At the PBEsol+DMFT level, a Ni-for-Cr substitution (Ni_Cr) in WMoCrC3 in P-6, hexagonal (site fraction 1/6) shows a maximum long-time d-shell magnetic moment in the paramagnetic phase of 0.184 μ_B and a largest instantaneous d-shell moment m_inst of 1.871 μ_B.

According to HISS, CoVO4 in Cmcm, orthorhombic has a calculated bandgap energy of 4.08 eV.

According to DFT (LDA), a Cd-for-Nb substitution (Cd_Nb) in D022 NbPd3 (11.1% Cd doping) has a mean density of states in a window of roughly ±0.4 eV centred on EF of 0.537 states/eV per atom.

At the hybrid DFT (HSE06) level, a 2D form of Ag2MoBr6 in R-3, rhombohedral (2 ML) (remark: doubtful) shows a calculated bandgap energy of 0.34 eV.

At the PET-OMat-S (machine-learned potential) level, ordered ZnS0.25Se0.75 in P3m1, trigonal shows a volume of 22.8 Å^3/atom.

According to DFT (PBEsol), a Pb-for-In substitution (Pb_In) in InAu2Sb in Pmmn, orthorhombic (12.5% Pb doping) has a mean density of states in a window of roughly ±0.4 eV centred on EF of 0.375 states/eV per atom.

At the HSE12 level, the (001) surface of TiTaMo2 in Cmcm (6.7 Å film) (remark: doubtful: it includes the strain energy of another functional's geometry) shows a surface formation energy of 2.64 J/m2.

At the DFT (r2SCAN) level, the (100) surface of BaPtIn3 in I4mm (7.1 Å film) shows an electron work function of 3.57 eV.

According to TASK, Ga2Al3As2Sb3 in R3m has an average electron effective mass of 0.10 m_0.

According to HISS, a Zr5TaZn4(110) slab in P4/mmm, tetragonal (7.1 Å thick film) (remark: doubtful: it includes the strain energy of another functional's geometry) has a surface formation energy of 2.03 J/m2.

According to hybrid DFT (HSE06), a Ru2Si(100) slab in C2/m, monoclinic (4.9 Å thick film) has a mean density of states in a window of roughly ±0.2 eV centred on EF of 0.746 states/eV per atom.

According to DFT (r2SCAN), a Sn-for-Ta substitution (Sn_Ta) in triple perovskite barium cobalt tantalate (site fraction 1/4) has a cell parameter a of 5.765 angstrom, a c of 7.095 angstrom, a mean distance between the dopant and its 6 nearest neighbours of 2.071 angstrom and a relative change in volume per atom of -0.455 %.